DFT results

F-43m cadmium sulfide (110)/Ia-3 dysprosium oxide (110) stack / r2SCAN+rVV10 / interfacial work of separation: 0.761 J/m² / shortest distance across the interface: 2.17 angstrom / interface dipole: 1.63 eV
I4/m Nb5Se4(110) on Fm-3m ZrO2(111), fit 3 / r2SCAN+rVV10 with HSE06 band edges (remark: this method failed a lab check: a barrier's change between two metals on one substrate) / barrier height Φ_Bn: 0.761 eV / barrier height Φ_Bp: 4.23 eV
R-3m barium orthovanadate (01-12)/Cmc21 bismuth metasilicate (100) heterojunction / r2SCAN+rVV10 with HSE06 band edges / hole barrier from Ba3V2O8 into Bi2SiO5: -0.163 eV / electron barrier from Bi2SiO5 into Ba3V2O8: 1.44 eV
nickel disilicide (111)/monolayer WSSe (S side down) junction / r2SCAN+rVV10 / unrelaxed work of separation W_sep: 0.360 J/m² / out-of-plane spacing between the 2D layer and the electrode: 3.13 angstrom / work function Φ of the contact: 4.55 eV / ΔE_vac on adding the sheet: -0.732 eV
I4/mcm ditungsten boride (101)/Fm-3m sodium iodide (100) stack / r2SCAN+rVV10 / shortest distance across the interface: 2.77 angstrom / interface dipole: 1.38 eV
P4mm lead titanate (100)/F-43m indium antimonide (110) stack / r2SCAN+rVV10 / interfacial work of separation: 0.360 J/m² / shortest distance across the interface: 2.16 angstrom / interface dipole: -0.0656 eV
Fm-3m rhodium (111)/Pm-3m LaZn (111) stack / r2SCAN+rVV10 / interfacial work of separation: 3.86 J/m² / shortest distance across the interface: 2.51 angstrom / contact potential across the interface: 1.83 eV
Fm-3m germanium telluride (110)/R-3m sodium yttrium sulfide (10-14) heterojunction / r2SCAN+rVV10 with HSE06 band edges / hole barrier from GeTe into NaYS2: 1.82 eV / electron barrier from NaYS2 into GeTe: -1.08 eV